Calculated properties

According to r2SCAN, a Pb-for-Ga substitution (PbGa) in gallium mononitride (GaN) (charge +1, atom: Ga with 4 N at 1.93 to 1.96 Å, 3.3 Å from the defect) has a ground-state q_Bader(Ga) of 1.62 e and a change in Ga Bader charge relative to the perfect crystal of 0.01 e.